Compound	Symmetry	System	Functional	Remark	Result
SiCl(SH)⁻ + Cl dissociation channel of electron attachment to an isolated SiCl2(SH) molecule	-	-	PBE0-D3(BJ)//ωB97X-D3(BJ)	not checked against measurements	thermochemical reaction threshold ΔE(0 K) 1.90 eV
a 3-layer stack of MoS2 in AbA CaC AcA stacking	-	sites lettered from the bottom, anions in capitals	DFT (LDA)	not checked against measurements	interlayer spacing between layers 1 and 2 from the bottom (nearest atomic planes) 2.895 Å; interlayer spacing between layers 2 and 3 from the bottom (nearest atomic planes) 2.929 Å
Pca2₁ ZrO2 with 6.25% Ce on the cation sites	-	(111) epitaxial film, biaxial strain of -3%, alloy modelled by one Zr30Ce2O64 SQS, spatially uniform switching by oxygen transit through the metal planes, via Pbcm	HSE06 on r2SCAN+rVV10 geometries	not checked against measurements	ΔEsw (switching barrier) 137.5 meV per formula unit
bare NiSi(010), in the setting Pnma, whose b is the shortest axis	-	C atom (in CH3In; bonded to 3 H and In) of reacted InMe3 (split into CH3In (on Ni and Si) and 2 × CH3 (on Si)), coverage 0.89 per nm²	r2SCAN+rVV10	the thin slab distorts; the surface is metastable, as it has a lower form; other products may be lower	length of the C–H bond 1.09 Å; length of the C–In bond 2.16 Å; height relative to the topmost heavy atom of the surface before adsorption 3.9 Å
t-phase (P42/nmc) ZrO2 with Ga and Sc dopants on 3.12% and 3.12% of the cation sites and compensating vacancies on 1.56% of the O sublattice	-	fully relaxed Zr30GaScO63 supercell, one special quasi-random structure	HSE06 on r2SCAN+rVV10 geometries	the same calculation in r2SCAN+rVV10 missed its lab check	energy relative to the polar orthorhombic Pca2_1 phase 8.7 meV per formula unit
gaseous F2	-	name: fluorine	PBE0-D3(BJ)//ωB97X-D3(BJ)	not checked against measurements	adiabatic electron affinity (anion strongly elongated) 3.38 eV; vertical detachment energy of the anion (strongly elongated geometry) 4.71 eV
ordered Hf0.5Zr0.5O2	Pc, no. 7	Hf-site Ga (GaHf), total magnetization (μB): 2 for q = +1, 1 for q = 0, metastable minimum for q = +1	HISS	the same atoms are lower as another defect; such values missed their lab check	vertical optical emission energy, conduction band to defect, charge +1 before capture 4.09 eV
ZnO (wurtzite), Na content 16.7% and Ga content 16.7% of cation sites	-	fully relaxed Zn32Na8Ga8O48 supercell, one special quasi-random structure	DFT-HSE06	not checked against measurements	ε11^S (static, ⊥ c) 8.55; ε33^S (static) 8.98